We ran DFT-r2SCAN on the (100) surface of Pd4Se [P-421c] and found that its work function is 4.95 eV.

When Ga11Si36C36BiN12 [No. 8] is calculated with DFT-HSE06, the calculated bandgap is 1.78 eV.

We ran DFT-r2SCAN on interstitial F in Lu2Ge2O7 [C2/m] and found that its volume change on inserting one F atom is -0.6 Å^3 and its ΔM_tot of the cell on adding one F atom is 0.99 μB.

When Ca2CuGa intermetallic [No. 26] is calculated with r2SCAN+rVV10, the mass per unit volume is 3.55 g cm⁻³, the energy relative to the most stable decomposition products is 35 meV atom⁻¹, the energy of cohesion is 3.19 eV per atom and the electronic DOS g(E_F) is 0.56 per eV per atom.

When Ag4AlIr3(SO4)8 [No. 12] is calculated with DFT-HSE06, the calculated E_gap with SO coupling is 3.66 eV, the mass per unit volume is 4.77 g cm⁻³ and the energy relative to the most stable decomposition products is 3 meV atom⁻¹.

We ran DFT-HSE06 on the thulium silver sulfide TmAgS2 [No. 109] and found that its V/N is 21.4 Å^3/atom.

We ran DFT-PBEsol on the (101) facet of MgRh3 intermetallic [No. 44] and found that its surface formation energy is 2.05 J m-2.

We ran DFT-r2SCAN on interstitial Co in Y2HfN3 [Immm] (remark: with the framework broken) and found that its binding energy E_b of one inserted Co atom is -4.89 eV.

We ran DFT-r2SCAN on TiCu3Al [Cmcm] and found that its ΔE_f is -0.25 eV per atom.

We ran DFT-r2SCAN on LaMgPd intermetallic [No. 189] and found that its V/N is 24.0 Å^3/atom.

We ran r2SCAN+rVV10 on the (021) surface of Rb2HgSe2 [Ibam] and found that its surface formation energy is 0.28 J m-2.

We ran band alignment in G0W0 (on r2SCAN's bands) on the (010) facet of silver bismuth niobium oxide AgBi5Nb4O18 [No. 8] (remark: from the mean of two faces 1.7 eV apart) and found that its G0W0 ionization potential is 6.60 eV and its G0W0 electron affinity of the most stable surface is 3.00 eV.